We ran HSE06 ΔSCF on r²SCAN geometries on a Zn atom (neighbours O at 1.89, 1.94, 2.11 and 2.13 Å; nearest metal Ga at 2.73 Å; 3.78 Å from the defect) at an O vacancy (charge +2; the missing O was bonded to 2 Ga and 1 Zn; nearest metals Ga at 1.9 Å, Zn at 1.9 Å, Ga at 2.0 Å, Zn at 3.2 Å and Zn at 3.3 Å) in melt-quenched amorphous InGaZnO4 (quench rate 3 K/ps) (remark: not checked against measurements; a learned potential made the glass; without the cell's charged background, about 0.2 eV higher per unit of positive charge) and found that its Zn 2p core-level binding energy shift relative to the Zn average in the defect-free film is 0.72 eV.